rev-vdW-DF2 gives CCHC(C)O* on Ru(10-15) a q_ads (Bader) of -1.47 e, a ΔWF on adsorption, 1.35 nm² per adsorbate of 0.08 eV and an ω_max of the adsorbate (harmonic) of 3044 cm⁻¹.
r2SCAN+rVV10 predicts that SiMe3Cl adsorbed on bare Si(100), with buckled dimers (p(2×2)) (molecular adsorption, coverage 0.85 nm⁻²) (remark: at best metastable, as a reacted form is lower in r2SCAN+rVV10) has an adsorbate net charge from Bader analysis of 0.02 e and a vacuum energy level shift on adsorption of -1.32 eV.
rev-vdW-DF2 gives CHC(C)NH2* on Co(0001) a q_ads (Bader) of -0.79 e, a ΔWF on adsorption, 0.85 nm² per adsorbate of -1.05 eV and an ω_max of the adsorbate (harmonic) of 3562 cm⁻¹.
r2SCAN+rVV10 predicts that tBuOH adsorbed on bare Mo(110) (molecular adsorption, coverage 0.89 nm⁻²) has an adsorbate net charge from Bader analysis of -0.08 e and a ΔWF on adsorption of -1.17 eV.
rev-vdW-DF2 predicts that P(CH3)2 adsorbed on Al-terminated theta-CuAl2(001) has a q_ads (Bader) of -0.79 e, a ΔWF on adsorption, 1.46 nm² per adsorbate of -0.41 eV and an ω_max of the adsorbate (harmonic) of 3020 cm⁻¹.
r2SCAN+rVV10 predicts that Pt(MeCp)Me3 adsorbed on fluorinated monoclinic HfO2(-111), with 18.3 F per nm² (molecular adsorption, coverage 0.76 nm⁻²) (remark: the surface is metastable, as it has a lower form; a bond of the surface opens) has an adsorbate net charge from Bader analysis of 0.11 e and a vacuum energy level shift on adsorption of -0.48 eV.
r2SCAN+rVV10 predicts that amorphous SiO2 with 2.1 OSiMe3 and 2.1 OH per nm², with adsorbed HfF4 (molecular adsorption, coverage 0.69 nm⁻²) (remark: distant slab atoms move, so it may depend on the cell's size; one small patch, and a learned potential made the glass; the surface is metastable, as it has a lower form) has an adsorbate net charge from Bader analysis of -0.11 e and a vacuum energy level shift on adsorption of 0.49 eV.
r2SCAN+rVV10 predicts that NEt3 adsorbed on diamond(100)-(2×1), with one H on each dimer atom (molecular adsorption, coverage 0.99 nm⁻²) has an adsorbate net charge from Bader analysis of 0.00 e and a vacuum energy level shift on adsorption of 0.11 eV.
r2SCAN+rVV10 predicts that adsorbed InCl3 on clean NiAl(110) (molecular adsorption, coverage 1.08 nm⁻²) has an adsorbate net charge from Bader analysis of -0.94 e and a ΔWF on adsorption of 0.85 eV.
rev-vdW-DF2 predicts that cyclo[C(CHCH2)CHCHCHCH]/IrSi(011), Si-terminated (axes b < a < c) has a q_ads (Bader) of -1.19 e, a ΔWF on adsorption, 1.57 nm² per adsorbate of -0.49 eV and an ω_max of the adsorbate (harmonic) of 3119 cm⁻¹.
r2SCAN+rVV10 predicts that AlEt3 adsorbed on bare Ir(111) (coverage 0.98 per nm², intact) (remark: partly dissociated, with a bond stretched by over 18%) has an adsorbate net charge from Bader analysis of 1.01 e and a ΔWF on adsorption of -1.16 eV.
rev-vdW-DF2 predicts that ZnF adsorbed on Rh(111) has a q_ads (Bader) of 0.09 e, a ΔWF on adsorption, 1.01 nm² per adsorbate of 0.99 eV and an ω_max of the adsorbate (harmonic) of 622 cm⁻¹.
r2SCAN+rVV10 gives Pt(MeCp)Me3 adsorbed on bare Ge(100), with buckled dimers (p(2×2)) (molecular adsorption, coverage 0.78 nm⁻²) (remark: partly dissociated, with a bond stretched by over 18%; at best metastable, as a reacted form is lower in r2SCAN+rVV10) an adsorbate net charge from Bader analysis of -0.35 e and a vacuum energy level shift on adsorption of -0.54 eV.
r2SCAN+rVV10 predicts that Mo(CO)6 on a free-standing WSe2 monolayer (molecular adsorption, coverage 0.66 nm⁻²) has an adsorbate net charge from Bader analysis of -0.04 e and a vacuum energy level shift on adsorption of -0.03 eV.
r2SCAN+rVV10 predicts that S(ads) on amorphous Al2O3, OH coverage 7.2 groups/nm² (surface coverage 0.90 /nm²) (remark: one small patch, and a learned potential made the glass; the surface is metastable, as it has a lower form; at best metastable, as a reacted form is lower in r2SCAN+rVV10) has an adsorbate net charge from Bader analysis of -0.18 e, a vacuum energy level shift on adsorption of 0.38 eV and an absolute Hirshfeld spin moment of the adsorbate of 0.00 Bohr magnetons.
rev-vdW-DF2 gives Mo(N(CH3)2)3(NH2) adsorbed on Mo/N-terminated β-Mo2N(001) a q_ads (Bader) of -0.65 e, a ΔWF on adsorption, 1.62 nm² per adsorbate of -1.00 eV and an ω_max of the adsorbate (harmonic) of 3429 cm⁻¹.
r2SCAN+rVV10 gives atomic O adsorbed on chlorinated rutile TiO2(110), with 2.6 terminal Cl and 2.6 bridging Cl per nm² (surface coverage 0.87 /nm²) (remark: a bond of the surface opens) an adsorbate net charge from Bader analysis of -1.02 e, a vacuum energy level shift on adsorption of -0.42 eV and an absolute Hirshfeld spin moment of the adsorbate of 0.00 Bohr magnetons.
rev-vdW-DF2 gives CH3CH2CH2 adsorbed on the Al/Sc-terminated Al3Sc(111) surface a q_ads (Bader) of -0.75 e, a ΔWF on adsorption, 1.16 nm² per adsorbate of -0.50 eV and an ω_max of the adsorbate (harmonic) of 3013 cm⁻¹.
rev-vdW-DF2 gives cyclo[C(CH2CH3)CH2CH2CH2CH2] adsorbed on the mixed Ru/Si-terminated (110) surface of CsCl-type RuSi a q_ads (Bader) of -0.56 e, a ΔWF on adsorption, 0.97 nm² per adsorbate of -0.82 eV and an ω_max of the adsorbate (harmonic) of 3011 cm⁻¹.
r2SCAN+rVV10 predicts that trimethylgallium adsorbed on clean GaAs(110) (molecular adsorption, coverage 0.74 nm⁻²) (remark: at best metastable, as a reacted form is lower in r2SCAN+rVV10) has an adsorbate net charge from Bader analysis of -0.09 e and a vacuum energy level shift on adsorption of -0.03 eV.
r2SCAN+rVV10 predicts that Si5H12(ads) on clean Cu(111) (molecular adsorption, coverage 1.14 nm⁻²) (remark: partly dissociated, with a bond stretched by over 18%; at best metastable, as a reacted form is lower in r2SCAN+rVV10; some Bader basins are ill defined) has an adsorbate net charge from Bader analysis of 0.10 e.
r2SCAN+rVV10 gives atomic O adsorbed on fluorinated bixbyite In2O3(111), with 10.1 F per nm² (surface coverage 0.56 /nm²) (remark: one of several forms of this termination; a bond of the surface opens) an adsorbate net charge from Bader analysis of -0.56 e, a vacuum energy level shift on adsorption of 0.18 eV and an absolute Hirshfeld spin moment of the adsorbate of 0.00 Bohr magnetons.
rev-vdW-DF2 gives WHCl4* on W(110) (remark: some starts fell apart, so it may be short-lived) a q_ads (Bader) of -1.30 e, a ΔWF on adsorption, 1.14 nm² per adsorbate of 0.62 eV and an ω_max of the adsorbate (harmonic) of 1484 cm⁻¹.
r2SCAN+rVV10 gives SiHMe3 adsorbed on bare MgO(100) (molecular adsorption, coverage 0.71 nm⁻²) an adsorbate net charge from Bader analysis of -0.05 e and a vacuum energy level shift on adsorption of -0.25 eV.
r2SCAN+rVV10 predicts that SiH3Cl adsorbed on bare C54-TiSi2(001) (coverage 0.64 per nm², intact) (remark: the thin slab distorts; the surface is metastable, as it has a lower form; at best metastable, as a reacted form is lower in r2SCAN+rVV10) has an adsorbate net charge from Bader analysis of -0.77 e and a ΔWF on adsorption of 0.57 eV.
r2SCAN+rVV10 gives atomic Cl adsorbed on β-Si3N4(0001) with 6.0 Cl and 6.0 NH per nm² (surface coverage 0.67 /nm²) an adsorbate net charge from Bader analysis of -0.24 e, a vacuum energy level shift on adsorption of 0.18 eV and an absolute Hirshfeld spin moment of the adsorbate of 0.66 Bohr magnetons.